First-principles data

crystal	system	method	remark	result
amorphous Ga-Zn oxide (Ga:Zn = 1:2)	15 O atoms (those within 4 Å of the defect) at an O vacancy holding two H (charge 0; as two H on metals; the missing O was bonded to 4 Zn; nearest metals Zn at 1.6 Å, Zn at 1.8 Å, Zn at 2.3 Å, Zn at 2.6 Å and Zn at 3.4 Å)	DFT-r2SCAN	not checked against measurements; a learned potential made the glass	average initial-state O 1s core-level binding energy shift relative to the same atoms in the defect-free structure -0.02 eV
a-Al2O3-coated a-InGaZn4O7	model's 6 O atoms bonded to four Al in the amorphous Al2O3 in a stack	PBEsol on HSE06 geometries	atoms' shifts narrowly missed their lab check; one small model of the interface	mean initial-state O 1s BE shift vs. the mean line inside the a-Al2O3 0.23 eV; minimum initial-state O 1s core-level shift relative to the mean line inside the amorphous Al2O3 -0.17 eV; highest O 1s core-level BE shift excluding final-state effects, referenced to the mean line inside the amorphous Al2O3 0.81 eV
amorphous In-Ga-Zn oxide (In:Ga:Zn = 3:2:1)	102 O atoms, defect-free, quenched sample 6	DFT-r2SCAN	not checked against measurements; a learned potential made the glass	average initial-state O 1s binding energy shift of the 3 atoms coordinated by 3 Ga, relative to the average over all O atoms 0.60 eV; mean O 1s core-level binding-energy shift in the initial-state approximation for the 19 sites coordinated by 2 In and 1 Ga, referenced to the mean of all O sites -0.05 eV; mean O 1s core-level binding-energy shift in the initial-state approximation for the 5 sites coordinated by 2 In and 2 Ga, referenced to the mean of all O sites 0.29 eV; avg. O 1s ΔBE vs. overall mean (initial state, 6 sites bonded to 2 In + 1 Ga + 1 Zn) 0.14 eV; average initial-state O 1s binding energy shift of the 7 atoms coordinated by 3 In, relative to the average over all O atoms -0.37 eV; mean O 1s core-level binding-energy shift in the initial-state approximation for the 7 sites coordinated by 3 In and 1 Ga, referenced to the mean of all O sites 0.18 eV
amorphous indium gallium zinc oxide with an atomic ratio of In:Ga:Zn = 1:1:2	11 O atoms (those within 4 Å of the defect) at an O vacancy holding one H (charge -1; as H on metal; the missing O was bonded to 2 In and 2 Zn; nearest metals Zn at 1.9 Å, In at 2.1 Å, Zn at 2.7 Å, In at 3.0 Å and Ga at 3.2 Å)	DFT-r2SCAN	not checked against measurements; a learned potential made the glass; metals trap two of the electrons, and in HSE06 such forms are almost never as stable as charge +1; without the cell's charged background, about 0.2 eV higher per unit of positive charge	average initial-state O 1s core-level binding energy shift relative to the same atoms in the defect-free structure 0.13 eV
amorphous ternary oxide containing indium and zinc in a mole ratio of 1 to 5	10 non-hydroxyl O atoms (those within 4 Å of the defect) at interstitial H (charge +1; as a hydroxyl; nearest metals Zn at 2.4 Å, Zn at 2.4 Å, Zn at 2.5 Å, Zn at 2.6 Å and Zn at 2.7 Å)	DFT-r2SCAN	not checked against measurements; a learned potential made the glass; includes a lasting rearrangement of the glass; without the cell's charged background, about 0.2 eV higher per unit of positive charge	average initial-state O 1s core-level binding energy shift relative to the same atoms in the defect-free structure -0.09 eV
amorphous ternary oxide containing gallium and zinc in a mole ratio of 5 to 1	14 non-hydroxyl O atoms (those within 4 Å of the defect) at interstitial H (charge -1; as a hydroxyl; nearest metals Ga at 2.3 Å, Ga at 2.5 Å, Ga at 2.6 Å, Zn at 2.7 Å and Ga at 2.9 Å)	DFT-r2SCAN	not checked against measurements; a learned potential made the glass; metals trap two of the electrons; without the cell's charged background, about 0.2 eV higher per unit of positive charge	average initial-state O 1s core-level binding energy shift relative to the same atoms in the defect-free structure -0.10 eV
amorphous ternary oxide containing indium and zinc in a mole ratio of 1 to 1	16 O atoms (those within 4 Å of the defect) at an O vacancy with one H 2.0 Å away (charge -1; as H on metal; the missing O was bonded to 1 In and 3 Zn; the metals nearest to the vacant site are In at 1.6 Å, Zn at 1.9 Å, Zn at 2.1 Å, Zn at 2.6 Å and Zn at 3.3 Å)	DFT-r2SCAN	not checked against measurements; a learned potential made the glass; it may ionize in a larger cell; metals trap two of the electrons, and in HSE06 such forms are almost never as stable as charge +1; without the cell's charged background, about 0.2 eV higher per unit of positive charge	average initial-state O 1s core-level binding energy shift relative to the same atoms in the defect-free structure -0.11 eV
amorphous In-Ga-Zn oxide (In:Ga:Zn = 3:1:1)	11 non-hydroxyl O atoms (those within 4 Å of the defect) at interstitial H (charge -1; as a hydroxyl; nearest metals Zn at 2.4 Å, In at 2.6 Å, Ga at 2.6 Å, In at 2.7 Å and In at 2.9 Å)	DFT-r2SCAN	not checked against measurements; a learned potential made the glass; metals trap two of the electrons, and in HSE06 such forms are almost never as stable as charge +1; includes a lasting rearrangement of the glass; without the cell's charged background, about 0.2 eV higher per unit of positive charge	average initial-state O 1s core-level binding energy shift relative to the same atoms in the defect-free structure 0.03 eV
amorphous Ga-Zn oxide (Ga:Zn = 1:1)	11 non-hydroxyl O atoms (those within 4 Å of the defect) at interstitial H (charge +1; as a hydroxyl; nearest metals Ga at 2.4 Å, Ga at 2.5 Å, Ga at 2.6 Å, Zn at 2.9 Å and Zn at 3.1 Å)	DFT-r2SCAN	not checked against measurements; a learned potential made the glass; includes a lasting rearrangement of the glass; without the cell's charged background, about 0.2 eV higher per unit of positive charge	average initial-state O 1s core-level binding energy shift relative to the same atoms in the defect-free structure -0.03 eV
amorphous indium gallium zinc oxide with an atomic ratio of In:Ga:Zn = 1:4:1	14 O atoms (those within 4 Å of the defect) at an O vacancy (charge +2; the missing O was bonded to 3 Ga; nearest metals Ga at 2.4 Å, Ga at 2.8 Å, Ga at 2.9 Å, Ga at 3.2 Å and Ga at 3.3 Å)	DFT-r2SCAN	not checked against measurements; a learned potential made the glass; includes a lasting rearrangement of the glass; without the cell's charged background, about 0.2 eV higher per unit of positive charge	average initial-state O 1s core-level binding energy shift relative to the same atoms in the defect-free structure 0.08 eV
amorphous indium gallium zinc oxide with an atomic ratio of In:Ga:Zn = 1:2:1	14 non-hydroxyl O atoms (those within 4 Å of the defect) at interstitial H (charge -1; as a hydroxyl; nearest metals Ga at 2.5 Å, Ga at 2.5 Å, Ga at 2.8 Å, In at 2.8 Å and In at 3.0 Å)	DFT-r2SCAN	not checked against measurements; a learned potential made the glass; it may ionize in a larger cell; metals trap two of the electrons, and in HSE06 such forms are almost never as stable as charge +1; includes a lasting rearrangement of the glass; without the cell's charged background, about 0.2 eV higher per unit of positive charge	average initial-state O 1s core-level binding energy shift relative to the same atoms in the defect-free structure 0.01 eV
In2O3 (amorphous)	8 non-hydroxyl O atoms (those within 4 Å of the defect) at interstitial H (charge -1; as a hydroxyl; nearest metals In at 2.5 Å, In at 2.6 Å, In at 2.8 Å, In at 2.9 Å and In at 3.0 Å)	DFT-r2SCAN	not checked against measurements; a learned potential made the glass; it may ionize in a larger cell; metals trap two of the electrons, and in HSE06 such forms are almost never as stable as charge +1; includes a lasting rearrangement of the glass; without the cell's charged background, about 0.2 eV higher per unit of positive charge	average initial-state O 1s core-level binding energy shift relative to the same atoms in the defect-free structure -0.02 eV
amorphous Ga2O3	12 O atoms (those within 4 Å of the defect) at interstitial H (charge -1; as H on metal; nearest metals Ga at 1.6 Å, Ga at 2.3 Å, Ga at 3.0 Å, Ga at 3.1 Å and Ga at 3.2 Å)	DFT-r2SCAN	not checked against measurements; a learned potential made the glass; usually not the lowest form at this charge; without the cell's charged background, about 0.2 eV higher per unit of positive charge	average initial-state O 1s core-level binding energy shift relative to the same atoms in the defect-free structure -0.06 eV
amorphous indium gallium zinc oxide with an atomic ratio of In:Ga:Zn = 5:1:6	20 O atoms (those within 4 Å of the defect) at an O vacancy holding two H (charge 0; as two H on metals; the missing O was bonded to 4 Zn; nearest metals Zn at 1.9 Å, Zn at 1.9 Å, Zn at 1.9 Å, Zn at 2.2 Å and Ga at 3.5 Å)	DFT-r2SCAN	not checked against measurements; a learned potential made the glass	average initial-state O 1s core-level binding energy shift relative to the same atoms in the defect-free structure -0.10 eV
amorphous ternary oxide containing gallium and zinc in a mole ratio of 1 to 5	11 non-hydroxyl O atoms (those within 4 Å of the defect) at interstitial H (charge -1; as a hydroxyl; nearest metals Ga at 2.4 Å, Zn at 2.4 Å, Zn at 2.8 Å, Zn at 3.0 Å and Zn at 3.1 Å)	DFT-r2SCAN	not checked against measurements; a learned potential made the glass; metals trap two of the electrons, and in HSE06 such forms are almost never as stable as charge +1; includes a lasting rearrangement of the glass; without the cell's charged background, about 0.2 eV higher per unit of positive charge	average initial-state O 1s core-level binding energy shift relative to the same atoms in the defect-free structure -0.14 eV
amorphous indium gallium zinc oxide with an atomic ratio of In:Ga:Zn = 1:3:6	14 O atoms (those within 4 Å of the defect) at an O vacancy holding one H (charge +1; as H on metal; the missing O was bonded to 1 In, 1 Ga and 2 Zn; nearest metals Zn at 1.9 Å, Zn at 2.0 Å, Ga at 2.4 Å, In at 2.4 Å and Zn at 2.9 Å)	DFT-r2SCAN	not checked against measurements; a learned potential made the glass; without the cell's charged background, about 0.2 eV higher per unit of positive charge	average initial-state O 1s core-level binding energy shift relative to the same atoms in the defect-free structure 0.19 eV
amorphous ternary oxide containing indium and zinc in a mole ratio of 1 to 2	13 O atoms (those within 4 Å of the defect) at interstitial H (charge -1; as H on metal; nearest metals Zn at 1.7 Å, Zn at 1.7 Å, Zn at 2.6 Å, Zn at 2.7 Å and Zn at 2.9 Å)	DFT-r2SCAN	not checked against measurements; a learned potential made the glass; usually not the lowest form at this charge; includes a lasting rearrangement of the glass; without the cell's charged background, about 0.2 eV higher per unit of positive charge	average initial-state O 1s core-level binding energy shift relative to the same atoms in the defect-free structure -0.08 eV
amorphous ternary oxide containing indium and gallium in a mole ratio of 2 to 1	108 O atoms, defect-free, melt-quenched sample 6	DFT-r2SCAN	not checked against measurements; a learned potential made the glass	average initial-state O 1s binding energy shift of the 3 atoms coordinated by 3 Ga, relative to the average over all O atoms -0.04 eV; mean O 1s core-level binding-energy shift in the initial-state approximation for the 28 sites coordinated by 2 In and 1 Ga, referenced to the mean of all O sites -0.15 eV; mean O 1s core-level binding-energy shift in the initial-state approximation for the 11 sites coordinated by 2 In and 2 Ga, referenced to the mean of all O sites 0.27 eV; average initial-state O 1s binding energy shift of the 14 atoms coordinated by 3 In, relative to the average over all O atoms -0.18 eV; mean O 1s core-level binding-energy shift in the initial-state approximation for the 25 sites coordinated by 3 In and 1 Ga, referenced to the mean of all O sites 0.15 eV; average initial-state O 1s binding energy shift of the 14 atoms coordinated by 4 In, relative to the average over all O atoms 0.06 eV
amorphous ternary oxide containing gallium and zinc in a mole ratio of 2 to 1	13 O atoms (those within 4 Å of the defect) at an O vacancy holding one H (charge +1; as H on metal; the missing O was bonded to 3 Ga; nearest metals Ga at 1.6 Å, Ga at 2.7 Å, Ga at 3.2 Å, Ga at 3.4 Å and Zn at 3.4 Å)	DFT-r2SCAN	not checked against measurements; a learned potential made the glass; without the cell's charged background, about 0.2 eV higher per unit of positive charge	average initial-state O 1s core-level binding energy shift relative to the same atoms in the defect-free structure 0.05 eV
amorphous ternary oxide containing indium and gallium in a mole ratio of 1 to 1	12 O atoms (those within 4 Å of the defect) at an O vacancy (charge 0; the missing O was bonded to 3 In and 1 Ga; nearest metals Ga at 1.6 Å, In at 2.1 Å, In at 2.6 Å, In at 2.6 Å and Ga at 3.6 Å)	DFT-r2SCAN	not checked against measurements; a learned potential made the glass	average initial-state O 1s core-level binding energy shift relative to the same atoms in the defect-free structure 0.02 eV
amorphous ternary oxide containing indium and zinc in a mole ratio of 1 to 3	16 O atoms (those within 4 Å of the defect) at an O vacancy holding one H (charge -1; as H on metal; the missing O was bonded to 1 In and 3 Zn; nearest metals Zn at 1.3 Å, In at 2.0 Å, Zn at 2.1 Å, Zn at 2.3 Å and Zn at 3.1 Å)	DFT-r2SCAN	not checked against measurements; a learned potential made the glass; it may ionize in a larger cell; metals trap two of the electrons, and in HSE06 such forms are almost never as stable as charge +1; without the cell's charged background, about 0.2 eV higher per unit of positive charge	average initial-state O 1s core-level binding energy shift relative to the same atoms in the defect-free structure -0.05 eV
amorphous indium gallium zinc oxide with an atomic ratio of In:Ga:Zn = 2:1:3	10 non-hydroxyl O atoms (those within 4 Å of the defect) at interstitial H (charge -1; as a hydroxyl; nearest metals Zn at 2.5 Å, In at 2.5 Å, Zn at 2.5 Å, Zn at 2.6 Å and In at 2.7 Å)	DFT-r2SCAN	not checked against measurements; a learned potential made the glass; it may ionize in a larger cell; metals trap two of the electrons, and in HSE06 such forms are almost never as stable as charge +1; without the cell's charged background, about 0.2 eV higher per unit of positive charge	average initial-state O 1s core-level binding energy shift relative to the same atoms in the defect-free structure -0.12 eV